InBN2 (space group P-4m2, #115), ε = +3% along [001], all other strain components zero by DD-RSH-CAM => theoretical direct band gap 1.540 eV
Rb4HClBr2 (space group P2/m, #10), uniaxial strain ε = -3% along [001] by CHGNet 0.3.0+D3(BJ) (machine-learned potential) => strain energy 1.193 meV atom⁻¹, axial stress under uniaxial loading (tensile positive) -0.295 GPa
V4C3 (space group C2/m) by HSE06 => theoretical E_gap 0.0 eV
Pt2SSe2Te (space group P3m1) by r²SCAN+rVV10 => formation enthalpy -0.4 eV/atom
nickel thiogallate (NiGa2S4) (space group C2/m, #12), ε = -4.5% along [010], all other strain components zero by PBEsol+DMFT => maximum long-time d-shell magnetic moment in the paramagnetic phase 1.739 Bohr magnetons, max. instantaneous d moment 1.825 Bohr magnetons
VRh2Pt (space group P4/mmm, #123) by LAK => average band velocity magnitude at E_F 3.320 10⁵ m/s
CdSb2 (space group I4122) by HSE06 (remark: doubtful: it includes the strain energy of another functional's geometry) => formation enthalpy -0.1 eV/atom
WMo3Se8 (space group P-6m2) by rVV10 => volume 21 Å³/atom
Cs2TaF4 (space group Fmmm, #69) by PBEsol (remark: doubtful: it relaxed to a cell whose proportions differ from the given one's by over 8%) => N(E) within ~0.4 eV of E_F 0.757 states/eV per atom, maximum zone-centre vibrational frequency of the computational cell 429.9 cm^-1
Ba2MgIn3 (space group Cm, #8) by HSE06 => N(E) within ~0.2 eV of E_F 0.415 states/eV per atom
Pd2Te2SeS (space group Pm, #6) by AM05 => N(E) within ~0.2 eV of E_F 0.444 states/eV per atom
Cu2CdSnTe4 (space group I-42m, #121) by GAM => volume 33 Å³/atom